Simulation summary

| crystal | space group | system | functional | result |
|---|---|---|---|---|
| GdCuO2 | R-3m | - | r2SCAN+U | density 6.54 g/cm³; energy above competing phases 19 meV/atom |
| La4Mg3In | Fmm2 | non-spin-polarized | r2SCAN meta-GGA | density 4.96 g/cm³; cohesive energy 3.17 eV/atom; states at Fermi level 0.977 per eV per atom |
| Sr3La(CN2)2F5 | P1 | - | r2SCAN+rVV10 | density 3.93 g/cm³; energy above competing phases 103 meV/atom; cohesive energy 5.81 eV/atom |
| Ti4CrC5 | R-3m | - | revTPSS | density 5.19 g/cm³; states at Fermi level 0.19 per eV per atom |